{"formula": "tetragonal RaZnPF", "sg": "P4/nmm", "xc": "PET-MAD-S 1.6 (machine-learned potential)", "V/N [Å^3/atom]": 22.4}
{"formula": "orthorhombic YB₂C", "sg": "Pbam", "xc": "optB86b-vdW", "near-Fermi-level density of states (DOS, window half-width ≈ 0.4 eV) [states/eV per atom]": 0.207}